DFT results

| Formula | Space group | Case | Functional | Remark | Net spin on the atom (in its Voronoi cell) [electrons] |
|---|---|---|---|---|---|
| baddeleyite-type HfO2 | - | indium-for-hafnium substitution neighboring a fluorine-for-oxygen substitution (In_Hf–F_O), charge -1, spin 1/2, on the O site with 3 Hf at a mean 2.08 Å, about C1 symmetry, nucleus: In with 6 O at 2.16 to 2.41 Å and 1 F at 2.28 Å, part of the defect and with the most spin | r2SCAN on HSE06 geometries | this charge is never the stable one | 0.377 |
| 3C-SiC | F-43m | Zn on Si's site, 3C polytype, charge 0, spin 1, about C3v symmetry, nucleus: Si with 4 C at 1.87 to 1.90 Å, 1.87 Å from the atom with the most spin, mean of 6 alike | PBEsol on HSE06 geometries | - | 0.013 |
| Si | - | substitutional bismuth neighboring substitutional gold (Bi_Si–Au_Si), charge -1, spin 1/2, about C1 symmetry, nucleus: Bi with 3 Si at 2.62 Å and 1 Au at 2.78 Å, part of the defect, 3.81 Å from the atom with the most spin | DD-PBE0 on HSE06 geometries | - | 0.007 |